When La$_{2}$ScIn intermetallic (P2$_{1}$/m) is calculated with r2SCAN, the In 5s PDOS per atom integrated over occupied states is 1.2, the occupied In 5s band center relative to the Fermi level is -5.49 eV, the In 5p PDOS per atom integrated over occupied states is 2.3 and the occupied In 5p band center relative to the Fermi level is -1.53 eV.
We ran r2SCAN on the hafnium vanadium aluminum carbide Hf$_{2}$V$_{4}$Al$_{3}$C$_{3}$ (C2/c) and found that its Hf 5d PDOS per atom integrated over occupied states is 3.0, its occupied Hf 5d band center relative to the Fermi level is -2.92 eV, its V 3d PDOS per atom integrated over occupied states is 3.9, its occupied V 3d band center relative to the Fermi level is -2.52 eV, its Al 3p PDOS per atom integrated over occupied states is 2.5 and its occupied Al 3p band center relative to the Fermi level is -3.45 eV.
We ran r2SCAN on the hafnium silver arsenide Hf$_{6}$AgAs$_{2}$ (P$\bar{6}$2m) and found that its As 4p PDOS per atom integrated over occupied states is 3.7 and its occupied As 4p band center relative to the Fermi level is -4.20 eV.
We ran r2SCAN on Y$_{3}$MgIr$_{3}$Zn$_{2}$ intermetallic (Amm2) and found that its Y 4d PDOS per atom integrated over occupied states is 2.2, its occupied Y 4d band center relative to the Fermi level is -2.77 eV, its Ir 5d PDOS per atom integrated over occupied states is 8.4, its occupied Ir 5d band center relative to the Fermi level is -2.45 eV, its Zn 3d PDOS per atom integrated over occupied states is 10 and its occupied Zn 3d band center relative to the Fermi level is -7.22 eV.
When the lithium iridium oxide Li$_{2}$IrO$_{4}$ (C2/m) is calculated with r2SCAN, the Ir 5d PDOS per atom integrated over occupied states is 6.1, the occupied Ir 5d band center relative to the Fermi level is -4.79 eV, the O 2p PDOS per atom integrated over occupied states is 4.9 and the occupied O 2p band center relative to the Fermi level is -3.41 eV.
We ran r²SCAN+rVV10 on the bismuth antimonide BiSb$_{5}$ (Cc) and found that its Sb 5p PDOS per atom integrated over occupied states is 3.2 and its occupied Sb 5p band center relative to the Fermi level is -3.36 eV.
We ran r²SCAN+rVV10 on the lanthanum zinc telluride La$_{5}$ZnTe$_{4}$ (I4/m) and found that its Te 5s PDOS per atom integrated over occupied states is 1.6, its occupied Te 5s band center relative to the Fermi level is -12.02 eV, its Te 5p PDOS per atom integrated over occupied states is 4.4 and its occupied Te 5p band center relative to the Fermi level is -3.76 eV.
When the titanium ruthenium antimonide Ti$_{5}$Ru$_{6}$Sb (Immm) is calculated with r2SCAN, the Ti 3d PDOS per atom integrated over occupied states is 2.7, the occupied Ti 3d band center relative to the Fermi level is -3.13 eV, the Ru 4d PDOS per atom integrated over occupied states is 7.4, the occupied Ru 4d band center relative to the Fermi level is -3.43 eV, the Sb 5s PDOS per atom integrated over occupied states is 1.4 and the occupied Sb 5s band center relative to the Fermi level is -11.83 eV.
We ran r2SCAN on AgAuIn intermetallic (I4mm) and found that its In 5p PDOS per atom integrated over occupied states is 2.3 and its occupied In 5p band center relative to the Fermi level is -3.72 eV.
We ran r²SCAN+rVV10 on the cesium beryllium chloride CsBe$_{2}$Cl$_{5}$ (C2) and found that its Cs 5p PDOS per atom integrated over occupied states is 6.0, its mean energy of the filled cesium 5p states measured from the valence band edge is -5.55 eV, its Cl 3p PDOS per atom integrated over occupied states is 5.4 and its mean energy of the filled chlorine 3p states measured from the valence band edge is -1.44 eV.
We ran r²SCAN+rVV10 on the strontium calcium selenide Sr$_{2}$CaSe$_{3}$ (Immm) and found that its Se 4p PDOS per atom integrated over occupied states is 5.5 and its mean energy of the filled selenium 4p states measured from the valence band edge is -1.30 eV.
We ran r2SCAN on NbCoRuZn intermetallic (F$\bar{4}$3m) and found that its Zn 3d PDOS per atom integrated over occupied states is 9.9 and its occupied Zn 3d band center relative to the Fermi level is -7.07 eV.
We ran r²SCAN+rVV10 on C16H12MnN2O4 (P-1) and found that its C 2p PDOS per atom integrated over occupied states is 2.5, its mean energy of the filled carbon 2p states measured from the valence band edge is -6.09 eV, its O 2p PDOS per atom integrated over occupied states is 4.8 and its mean energy of the filled oxygen 2p states measured from the valence band edge is -4.53 eV.
When the magnesium rhodium aluminum germanide Mg$_{2}$Rh$_{4}$AlGe (P4/mmm) is calculated with r2SCAN, the Ge 4p PDOS per atom integrated over occupied states is 2.9 and the occupied Ge 4p band center relative to the Fermi level is -4.49 eV.
When the calcium platinum arsenide CaPt$_{3}$As (P4/nmm) is calculated with r2SCAN, the Pt 5d PDOS per atom integrated over occupied states is 9.1, the occupied Pt 5d band center relative to the Fermi level is -3.32 eV, the As 4s PDOS per atom integrated over occupied states is 1.6, the occupied As 4s band center relative to the Fermi level is -12.62 eV, the As 4p PDOS per atom integrated over occupied states is 3.7 and the occupied As 4p band center relative to the Fermi level is -5.07 eV.
We ran r2SCAN on BaMg$_{2}$RhGa intermetallic (P4/mmm) and found that its Ga 4p PDOS per atom integrated over occupied states is 2.9 and its occupied Ga 4p band center relative to the Fermi level is -2.03 eV.
We ran r2SCAN on P$_{2}$I$_{2}$O$_{9}$ (Cc) and found that its P 3p PDOS per atom integrated over occupied states is 1.0, its mean energy of the filled phosphorus 3p states measured from the valence band edge is -6.03 eV, its I 5p PDOS per atom integrated over occupied states is 2.7, its mean energy of the filled iodine 5p states measured from the valence band edge is -4.81 eV, its O 2p PDOS per atom integrated over occupied states is 4.9 and its mean energy of the filled oxygen 2p states measured from the valence band edge is -3.69 eV.
When Ce2Pt8P (Amm2) is calculated with r2SCAN, the Ce 5d PDOS per atom integrated over occupied states is 2.0, the occupied Ce 5d band center relative to the Fermi level is -3.46 eV, the Ce 4f PDOS per atom integrated over occupied states is 1.2, the occupied Ce 4f band center relative to the Fermi level is -0.42 eV, the Pt 5d PDOS per atom integrated over occupied states is 8.9 and the occupied Pt 5d band center relative to the Fermi level is -3.60 eV.
When the niobium rhodium arsenide NbRhAs$_{2}$ (Pnma) is calculated with r2SCAN, the Nb 4d PDOS per atom integrated over occupied states is 4.4, the occupied Nb 4d band center relative to the Fermi level is -2.81 eV, the Rh 4d PDOS per atom integrated over occupied states is 8.3, the occupied Rh 4d band center relative to the Fermi level is -2.86 eV, the As 4s PDOS per atom integrated over occupied states is 1.5 and the occupied As 4s band center relative to the Fermi level is -11.84 eV.
We ran r2SCAN on GdCoAl$_{5}$ intermetallic (P4/mmm) and found that its Al 3p PDOS per atom integrated over occupied states is 2.0 and its occupied Al 3p band center relative to the Fermi level is -3.32 eV.
We ran r2SCAN on ordered In$_{0.5}$Ga$_{1.5}$O$_{3}$ (P$\bar{1}$) and found that its Ga 4p PDOS per atom integrated over occupied states is 0.8, its mean energy of the filled gallium 4p states measured from the valence band edge is -3.29 eV, its O 2p PDOS per atom integrated over occupied states is 4.9 and its mean energy of the filled oxygen 2p states measured from the valence band edge is -2.21 eV.
When La$_{6}$FeSn$_{2}$ intermetallic (Fm$\bar{3}$m) is calculated with r2SCAN, the La 5d PDOS per atom integrated over occupied states is 2.2, the occupied La 5d band center relative to the Fermi level is -1.60 eV, the La 4f PDOS per atom integrated over occupied states is 0.2, the occupied La 4f band center relative to the Fermi level is -1.34 eV, the Fe 3d PDOS per atom integrated over occupied states is 6.9 and the occupied Fe 3d band center relative to the Fermi level is -1.99 eV.
When Ba2CuAgAs2 (P-6m2) is calculated with r²SCAN+rVV10, the Ba 5p PDOS per atom integrated over occupied states is 6.0, the mean energy of the filled barium 5p states measured from the valence band edge is -13.91 eV, the Cu 3d PDOS per atom integrated over occupied states is 9.8, the mean energy of the filled copper 3d states measured from the valence band edge is -3.04 eV, the Ag 4d PDOS per atom integrated over occupied states is 9.8 and the mean energy of the filled silver 4d states measured from the valence band edge is -5.37 eV.
When EuAu$_{5}$ intermetallic (P6/mmm) is calculated with r2SCAN, the Eu 5d PDOS per atom integrated over occupied states is 1.5, the occupied Eu 5d band center relative to the Fermi level is -3.94 eV, the Eu 4f PDOS per atom integrated over occupied states is 6.9, the occupied Eu 4f band center relative to the Fermi level is -0.33 eV, the Au 5d PDOS per atom integrated over occupied states is 9.7 and the occupied Au 5d band center relative to the Fermi level is -4.69 eV.